Simulation summary

ThB2C (R-3m) (spin-orbit: if heavy) was studied in Ziman's formula (on r2SCAN's electron-phonon coupling, with PBEsol's spin-orbit correction), where its r2SCAN phonon-limited temperature coefficient of resistivity α at 300 K with any correction for spin-orbit coupling equals 0.461 % per K. Ru<sub>7</sub>B<sub>3</sub> (P6<sub>3</sub>mc) was studied in DFT-r2SCAN, where its K<sub>0</sub> equals 313 GPa.